{"formula": "vanadium on Mo's site in free-standing monolayer MoS2 (2H) under 2% biaxial compression", "xc": "rev-vdW-DF2", "remark": "such values missed their lab check", "E(+/0) - E_VBM [eV]": -0.26, "E_CBM - E(+/0) [eV]": 2.07, "ε(+1/0) vs. vacuum [eV]": -6.33, "E(0/-) - E_VBM [eV]": 0.51, "E_CBM - E(0/-) [eV]": 1.30, "ε(0/-1) vs. vacuum [eV]": -5.56}